Computed values

orthorhombic Pd-Au-In compound Pd₆AuIn₅ in Immm, #71 by r2SCAN meta-GGA -> ⟨q_Bader⟩(Pd) -0.51 e, ⟨q_Bader⟩(Au) -0.39 e, ⟨q_Bader⟩(In) 0.69 e